Calculations on V4Mo2Cr3 in No. 164 with r2SCAN meta-GGA yield an interband ε2 (0.5 eV) of 82, an interband ε2 (0.75 eV) of 41, an interband ε2 (1 eV) of 43, an interband ε2 (1.25 eV) of 39, an interband ε2 (1.5 eV) of 37 and an interband ε2 (2 eV) of 34.